Calculated properties

* MgRh2In in P4/mmm, neutral In on the Rh site (In_Rh), 32-atom cell, from the pure elements: r2SCAN meta-GGA defect formation energy 1.26 eV
* La5GeSi2 in Fmmm, neutral La vacancy (14-fold site), 32-atom cell, from the pure elements: MACE-MPA-0 (machine-learned potential) defect formation energy 0.88 eV
* TiSnPt2Se8 in C2/m, neutral Se-site vacancy (V_Se) (site 4 of 4), 24-atom cell, from the pure elements: DFT-LDA (remark: doubtful: it includes the strain energy of another functional's geometry) defect formation energy 1.22 eV
* HfSe in P63/mmc, neutral Se-site vacancy (V_Se), 36-atom cell, Se-rich: r2SCAN+SOC (remark: doubtful: it includes the strain energy of another functional's geometry) defect formation energy 3.95 eV
* ordered Hf0.25Zr0.75N in P-6m2, neutral Zr-site vacancy (V_Zr) (site 1 of 2), 32-atom cell, from the pure elements: rev-vdW-DF2 (remark: doubtful: it includes the strain energy of another functional's geometry) defect formation energy 4.51 eV
* Ti2Mo6CN3 in C2, neutral Mo-site vacancy (V_Mo) (next to 3 N), 36-atom cell, from the pure elements: DFT-LDA (remark: doubtful: it includes the strain energy of another functional's geometry) defect formation energy 3.10 eV
* Ca4RhPd3 in P4/mmm, neutral Rh vacancy, 32-atom cell, from the pure elements: DFT (PBEsol) defect formation energy 0.14 eV
* RhPO5 in C2/c, neutral O-site vacancy (V_O) (site 2 of 3), 28-atom cell, from the pure elements: vdW-DF-cx (remark: doubtful: it includes the strain energy of another functional's geometry) defect formation energy 2.03 eV
* Cd7HgSe7Te in Cm, neutral Se vacancy (site 5 of 7), 32-atom cell, from the pure elements: HSE06 hybrid DFT (remark: doubtful: it includes the strain energy of another functional's geometry) defect formation energy 3.11 eV
* TaWMo2N4 in C2, neutral N vacancy (next to 3 Mo, 2 Ta and 1 W), 24-atom cell, from the pure elements: PET-OMat-S (machine-learned potential) defect formation energy 1.53 eV
* ordered In0.375Ga0.5Al0.125N in R3m, neutral In-site vacancy (V_In) (site 3 of 3), 48-atom cell, from the pure elements: HSE06 hybrid DFT (remark: doubtful: it includes the strain energy of another functional's geometry) defect formation energy 6.16 eV
* TaPd6Te in P4/mmm, neutral C interstitial (C_i), 32-atom cell, from the pure elements: optB88-vdW (remark: doubtful: it includes the strain energy of another functional's geometry) defect formation energy 2.80 eV